First-principles data

Compound; System; Functional; Remark; BE(Ir 4f7/2) relative to the Fermi edge with single-line experimental calibration [eV]; ΔBE(Ir 4f7/2) vs. the substrate peak [eV]
uncovered (111) face of iridium; "surface Ir atom (bonded to 9 Ir, and to Cl and Si of the adsorbate; 0.1 Å above the adsorbate-free surface's top heavy atom) beside intact adsorbed SiCl2, θ = 0.98 nm⁻²"; PBEsol ΔSCF on r²SCAN+rVV10 geometries; "its lab check passed, but had no case like this; at best metastable, as a reacted form is lower"; 60.52; -0.29